Within r2SCAN meta-GGA, Cu2TaAl [#8] (spin-paired calculation) is found to have a cell volume per atom of 14 Å3/atom.